First-principles data

r2SCAN predicts that the (1 1 0) surface of Ag₂CuSbS₄ [#121] (Ag₂S₂-terminated, with CuSbS₂ beneath and, on the other side, CuSbS₂-terminated, with Ag₂S₂ beneath) has a surface energy averaged over both terminations of 0.33 J/m² and an azimuthally averaged mean surface stress (tensile > 0) of 0.9 N/m.
r2SCAN gives the (110) surface of Tm2Ni2Sn [P4/mbm] (ending in Tm over 2 Sn and, on the other side, ending in Ni over Tm2Ni2) a surface energy averaged over both terminations of 1.45 J/m² and an azimuthally averaged mean surface stress (tensile > 0) of 0.9 N/m.
r²SCAN+U predicts that the (101̄1) surface of barium manganese niobate (Ba₃MnNb₂O₉) [#164] (terminated by half a plane of MnO₂, with BaO beneath) has a surface energy averaged over both terminations of 1.11 J/m², an E_CBM − E_SS (lowest unoccupied surface state) of 0.10 eV and an azimuthally averaged mean surface stress (tensile > 0) of -0.2 N/m.
r²SCAN+rVV10 gives the (1 0 0) surface of Cu₂HgGeTe₃S [#8] (terminated by half a plane of Hg, with 3 Te beneath and, on the other side, terminated by half a plane of Hg, with Cu₂Ge beneath) a surface energy averaged over both terminations of 0.53 J/m² and an azimuthally averaged mean surface stress (tensile > 0) of 0.6 N/m.